## ZrGeCl6 (space group P-31m)
DFT-LDA results
electron effective mass m*: 2.19 m₀

## Bi2Te2Se (space group #160), under uniaxial strain of +1.6% in the [1-100] direction
PBE+D3(BJ) results
electron effective mass m*: 0.10 m₀

## HfSiC2 (space group #186)
DFT (PBE) results
electron effective mass m*: 0.34 m₀

## ordered PbHf0.5Ti0.5O3 (space group #160)
SCAN results
electron effective mass m*: 1.30 m₀

## ordered MgSe0.8Te0.2 (space group #119)
r2SCAN meta-GGA results
electron effective mass m*: 0.22 m₀

## ordered ZnSe0.75Te0.25 (space group #156)
DFT-LDA results
electron effective mass m*: 0.08 m₀

## AlCdS2Cl (space group #10)
DFT-LDA results
electron effective mass m*: 0.24 m₀

## Si2CGe (space group #122), under biaxial strain of +2% in the (001) plane, other dimensions fixed
DFT (PBEsol) results
remark: doubtful: the gap is so narrow that the bands may be inverted
electron effective mass m*: 0.25 m₀

## BiSbSe3, nanosheet
TPSS results
electron effective mass m*: 0.12 m₀

## Sc2GeSiO7 (space group #8)
DFT (PBEsol) results
electron effective mass m*: 2.21 m₀

## K3Cd2Cl7 (space group I4/mmm), -0.75% biaxial strain in the (100) plane
DFT (PBE) results
electron effective mass m*: 0.44 m₀

## ordered PbZr0.5Ti0.5O3 (space group #123)
DFT (PBE) results
remark: doubtful
electron effective mass m*: 0.77 m₀

## Al2In2S5O (space group #5), under uniaxial strain of +1% in the [100] direction
DFT (PBEsol) results
electron effective mass m*: 0.14 m₀

## lead metaantimonate (space group #166)
DFT (PBEsol) results
electron effective mass m*: 2.52 m₀

## SnSiO4 (space group C2)
mBJ results
electron effective mass m*: 0.91 m₀

## 2H-tungsten telluride (space group #194), biaxially strained by +1.5% in the (0001) plane
DFT (PBE) results
remark: doubtful
electron effective mass m*: 0.46 m₀

## ordered Ge0.25Si0.75O2 (space group #5), biaxially strained by -2.4% in the (001) plane
r2SCAN meta-GGA results
electron effective mass m*: 0.57 m₀

## cubic barium tin oxide (space group #221)
DFT (PBE) results
electron effective mass m*: 0.17 m₀
lab value: BaSnO3 (cubic perovskite, Pm-3m): electron mass = 0.19 m_e (film, 1.6e+19 carriers per cm³, at or below this carrier density)

## AlGaInN3 (space group #156), uniaxially strained by +3.6% along [11-20], zero transverse strain
DFT (PBEsol) results
electron effective mass m*: 0.13 m₀

## Sc2AlN3 (space group R3), on the lattice of In2AlN3
DFT-LDA results
remark: doubtful
electron effective mass m*: 1.13 m₀

## La2YAlO6 (space group P3m1)
SCAN results
electron effective mass m*: 0.63 m₀

## ordered CuIn0.5Al0.5O2 (space group #12)
DFT (PBE) results
electron effective mass m*: 0.52 m₀

## GaB3N3As (space group Pmm2)
MS2 results
remark: doubtful
electron effective mass m*: 0.65 m₀

## Bi2Te2S, nanosheet
DFT (PBE) results
electron effective mass m*: 0.10 m₀